DFT results

| formula | symmetry | system | functional | result |
|---|---|---|---|---|
| C1 Na2 O3 | C2/m | (001) biaxial strain, ε = -0.75% | r2SCAN | E(ε) − E(0) 0.512 meV/atom; mean biaxial stress (tension positive) -0.986 GPa |
| Al1 In1 Sb2 | R3m | - | PBE0@PBE | computed band gap Eg 1.38 eV |
| Se5 Te1 | C2 | C2 ordering, 17% unlike pairs | PET-OMAD-S+D3(BJ) (machine-learned potential) | formation energy 0.01 eV atom⁻¹ |
| Li2 Y1 | Fd-3m | - | PBEsol | mean density of states in a window of roughly ±0.2 eV centred on EF 0.864 states/eV per atom |
| AuCu5Sn6 | C2/m | -3% biaxial strain in the (010) plane | PBE | mean density of states in a window of roughly ±0.4 eV centred on EF 0.385 states/eV per atom; E(ε) − E(0) 14.91 meV/atom; mean biaxial stress (tension positive) -3.871 GPa |
| C1 N4 Nb4 Si1 Ta4 | C222 | -4.5% biaxial strain parallel to (001), zero out-of-plane strain | PBEsol | average nearest-neighbor distance ⟨dNN⟩ 2.073 Å; d_min(C–first shell) 2.061 Å; largest C–ligand distance in the first coordination shell 2.126 Å |
| Al1 Ga2 In1 S6 | Cm | [010] axis strained uniaxially by -0.75% | PBEsol+D3(BJ) | computed smallest valence-to-conduction band gap at the same k-point 1.516 eV |
| S2 W1 | - | 2D sheet | HSE06 | computed band gap Eg 2.42 eV |